DFT results

Formula & Space group & Case & Functional & DOS near E$_{F}$ (about ±0.2 eV) [states/eV per atom] \\
\hline
RuRhPtAl$_{3}$ & Amm2, orthorhombic & (001)-plane biaxial strain: +3% & r2SCAN+SOC & 0.225 \\